{"formula": "Pt at the [1-210](10-11) STGB in hcp Ru (tilt axis [1-210], boundary plane (10-11))", "case": "one segregated atom for every 0.66 nm² of boundary", "xc": "DFT-r2SCAN", "remark": "this method missed its lab check", "solute segregation energy to the lowest-energy site from a substitutional site in bulk Ru (negative if bound) [eV]": -0.07}
{"formula": "Pt impurity at the coincidence-matched Ru(0001)/Ta(110) (bcc) heterointerface", "case": "areal solute density 1/0.76 nm⁻², commensurate 6:5 surface cells, θ = 19.5°, ε(Ta) = 0.2%, -1.8%", "xc": "DFT-r2SCAN", "remark": "not checked against measurements; an idealized interface, with no sites tried inside the Ta", "solute segregation energy to the lowest-energy site from a substitutional site in bulk Ru (negative if bound) [eV]": -0.50}
{"formula": "S at the Ru(0001)/Ti(0001) coincidence interface", "case": "areal solute density 1/1.01 nm⁻², commensurate 16:13 surface cells, θ = 13.9°, ε(Ti) = 2.2%, 2.2%", "xc": "DFT-r2SCAN", "remark": "not checked against measurements; an idealized interface, with no sites tried inside the Ti", "solute segregation energy to the lowest-energy site from a substitutional site in bulk Ru (negative if bound) [eV]": -2.90}
{"formula": "Ni segregant at the N-terminated Ru(0001)/TiN(111) coincidence interface", "case": "solute occupying an Ru site 0.8 Å from the interface plane, one per 1.01 nm², surface cells matched 16:13, rotated by 13.9°, TiN strained 0.3% and 0.3%", "xc": "DFT-r2SCAN", "remark": "not checked against measurements; an idealized interface, with no sites tried inside the TiN", "solute binding energy relative to a substitutional site in bulk Ru, negative if bound [eV]": -0.46}